First-principles data

At the DFT-PBE level, Al6P2NAs3 [P31m] (remark: doubtful) shows a static dielectric constant ε0 of 12.0.

According to DFT-PBE, cubic KZnF3 (-1.5% uniaxial strain along [001]) has an average electron effective mass of 0.44 m_e.